Calculated properties

LAK on r2SCAN geometries predicts that an O atom (bonded to 2 In and 1 Ga; 3.85 Å from the defect) at an O vacancy (charge +2; the missing O was bonded to 3 In and 1 Ga; nearest metals In at 2.1 Å, Ga at 2.3 Å, In at 2.5 Å, In at 3.0 Å and Ga at 3.3 Å) in amorphous InGaZnO4 (remark: such values missed their lab check; a learned potential made the glass; includes a lasting rearrangement of the glass) has a ¹⁷O NMR quadrupolar coupling parameter C_Q of 3.72 MHz.